DFT results

## SrCuBiSe3 [P21/m], (010) surface, 6.1 Å film
optB88-vdW results
ionization potential: 4.64 eV

## Bi1 F1 S1, substitutional oxygen impurity at the sulfur site (OS) in a sheet, doped with 25% oxygen
WC results
remark: doubtful
ionization potential: 6.92 eV

## MgMn2O8, Re substituting for Mn in a sheet, 1 in 6
r2SCAN results
remark: doubtful
ionization potential: 8.84 eV

## (11$\bar{2}$0) Cl6 Cs1 I1 surface [R$\bar{3}$m], 15.0 Å thick film
HSEsol results
ionization potential: 7.73 eV

## HfSn4SSe9, sheet
HISS results
remark: doubtful
ionization potential: 6.77 eV

## (010) In1 Na5 O4 surface [Pmmn], 11.4 Å thick film
PBEsol results
ionization potential: 3.68 eV

## (100) Ag2 Al1 F5 surface [Immm], 9.2 Å thick film
r2SCAN results
ionization potential: 6.31 eV

## celestine (SrSO$_{4}$), (001)-oriented surface, 6.9 Å thick film
PBEsol results
ionization potential: 7.23 eV

## (100) ordered AgAlS$_{0.5}$Se$_{1.5}$ surface [C2], 10.8 Å thick film
r2SCAN results
ionization potential: 6.49 eV

## TiSiO4 [P-421m], (100) surface, 4.4 Å film
HSE06 results
ionization potential: 9.19 eV

## (11$\bar{2}$0) Cs1 S2 Yb1 surface [R$\bar{3}$m], 7.9 Å thick film
SCAN+rVV10 results
remark: 4f levels left out
ionization potential: 4.42 eV

## (010) Cd2 Hg1 Se2 Te1 surface [Cm], 6.6 Å thick film
HISS results
ionization potential: 6.13 eV

## (11$\bar{2}$0) Se1 Zn1 surface [R3m], 6.0 Å thick film
LDA results
ionization potential: 6.19 eV
measured: Se1 Zn1 (F-43m): ionisation energy 6.7 eV (approximate)

## VSn2PtS8 [Cm], sheet, 2 layers
r2SCAN results
ionization potential: 6.28 eV

## (010) N3 Sc1 Y2 surface [Immm], 9.5 Å thick film
HSE06 results
ionization potential: 3.69 eV

## ordered MoSe$_{1.5}$Te$_{0.5}$, neutral antisite selenium on the tellurium sublattice (SeTe) in a sheet, periodic cell with 36 atoms
HSE12s results
remark: doubtful
ionization potential: 5.85 eV